DFT (r2SCAN) gives a Ga atom (bonded to 4 O; 3.55 Å from the defect) (the higher in shift of 2 such) at interstitial H (charge +1; as a hydroxyl; nearest metals Zn at 2.4 Å, Ga at 2.4 Å, Zn at 2.4 Å, Ga at 2.6 Å and Zn at 3.0 Å) in amorphous GaZnO_x (Ga/Zn = 1/1) (remark: not checked against measurements; a learned potential made the glass; without the cell's charged background, about 0.2 eV higher per unit of positive charge; with the core hole its sign may differ) an initial-state gallium 1s core-electron binding energy minus its mean value in the film without defects of 0.31 eV and a Ga 1s binding energy shift in the initial-state approximation, relative to the same atom without the defect of 0.15 eV. DFT (r2SCAN) gives a Ga atom (bonded to 4 O; 2.64 Å from the defect) at an O vacancy with one H 2.2 Å away (charge -1; as H on metal; the missing O was bonded to 2 Ga and 1 Zn; the metals nearest to the vacant site are Ga at 1.2 Å, Zn at 1.9 Å, Ga at 2.4 Å, Ga at 2.7 Å and Zn at 3.1 Å) in amorphous GaZnO_x (Ga/Zn = 2/1) (remark: not checked against measurements; a learned potential made the glass; metals trap two of the electrons; without the cell's charged background, about 0.2 eV higher per unit of positive charge; with the core hole its sign may differ) an initial-state gallium 1s core-electron binding energy minus its mean value in the film without defects of -0.10 eV and a Ga 1s binding energy shift in the initial-state approximation, relative to the same atom without the defect of -0.32 eV. DFT (r2SCAN) predicts that a Ga atom (bonded to 4 O; to 5 O without the defect; 2.30 Å from the defect) at an O vacancy (charge +2; the missing O was bonded to 2 Ga and 1 Zn; nearest metals Zn at 2.1 Å, Ga at 2.3 Å, Ga at 2.9 Å, Ga at 3.0 Å and Zn at 3.7 Å) in amorphous 1:2:1 indium-gallium-zinc oxide (remark: not checked against measurements; a learned potential made the glass; without the cell's charged background, about 0.2 eV higher per unit of positive charge; with the core hole its sign may differ) has an initial-state gallium 1s core-electron binding energy minus its mean value in the film without defects of -0.27 eV and a Ga 1s binding energy shift in the initial-state approximation, relative to the same atom without the defect of -0.33 eV. DFT (r2SCAN) predicts that a Ga atom (bonded to 4 O; 3.80 Å from the defect) at interstitial H (charge +1; as a hydroxyl; nearest metals Ga at 2.4 Å, In at 2.8 Å, Ga at 2.8 Å, In at 3.0 Å and Ga at 3.1 Å) in amorphous In-Ga oxide (In:Ga = 1:2) (remark: not checked against measurements; a learned potential made the glass; without the cell's charged background, about 0.2 eV higher per unit of positive charge; with the core hole its sign may differ) has an initial-state gallium 1s core-electron binding energy minus its mean value in the film without defects of -0.17 eV and a Ga 1s binding energy shift in the initial-state approximation, relative to the same atom without the defect of -0.02 eV. DFT (r2SCAN) gives a Ga atom (bonded to 5 O; 3.87 Å from the defect) at an O vacancy (charge +2; the missing O was bonded to 3 Ga; nearest metals Ga at 1.6 Å, Ga at 2.2 Å, Ga at 2.6 Å, Ga at 3.3 Å and Ga at 3.4 Å) in amorphous GaZnO_x (Ga/Zn = 5/1) (remark: not checked against measurements; a learned potential made the glass; includes a lasting rearrangement of the glass; without the cell's charged background, about 0.2 eV higher per unit of positive charge; with the core hole its sign may differ) an initial-state gallium 1s core-electron binding energy minus its mean value in the film without defects of -0.09 eV and a Ga 1s binding energy shift in the initial-state approximation, relative to the same atom without the defect of 0.12 eV. DFT (r2SCAN) predicts that a Ga atom (bonded to 5 O; 3.92 Å from the defect) at an O vacancy (charge 0; the missing O was bonded to 2 Ga; nearest metals Ga at 1.7 Å, Ga at 1.7 Å, Zn at 2.7 Å, Ga at 2.9 Å and Zn at 3.1 Å) in amorphous 1:4:1 indium-gallium-zinc oxide (remark: not checked against measurements; a learned potential made the glass; with the core hole its sign may differ) has an initial-state gallium 1s core-electron binding energy minus its mean value in the film without defects of -0.02 eV and a Ga 1s binding energy shift in the initial-state approximation, relative to the same atom without the defect of 0.11 eV. DFT (r2SCAN) predicts that a Ga atom (with a share of the trapped electrons; neighbours O at 1.93, 1.96, 1.98 and 1.98 Å; nearest metal Ga at 2.53 Å; 1.55 Å from the defect) at an O vacancy (charge 0; the missing O was bonded to 3 Ga; nearest metals Ga at 1.4 Å, Ga at 1.5 Å, Ga at 2.3 Å, Ga at 3.3 Å and Ga at 3.3 Å) in Ga2O3 with an amorphous structure (remark: not checked against measurements; a learned potential made the glass; with the core hole its sign may differ) has an initial-state gallium 1s core-electron binding energy minus its mean value in the film without defects of 0.07 eV and a Ga 1s binding energy shift in the initial-state approximation, relative to the same atom without the defect of 0.11 eV. DFT (r2SCAN) predicts that a Ga atom (with a share of the trapped electrons; neighbours O at 1.91, 1.94, 2.09 and 2.25 Å; nearest metal Ga at 2.65 Å; 1.48 Å from the defect) at an O vacancy (charge 0; the missing O was bonded to 3 Ga; nearest metals Ga at 1.5 Å, Ga at 1.6 Å, Ga at 2.1 Å, Ga at 3.3 Å and Ga at 3.4 Å) in amorphous In-Ga oxide (In:Ga = 1:5) (remark: not checked against measurements; a learned potential made the glass; with the core hole its sign may differ) has an initial-state gallium 1s core-electron binding energy minus its mean value in the film without defects of 0.46 eV and a Ga 1s binding energy shift in the initial-state approximation, relative to the same atom without the defect of 0.08 eV.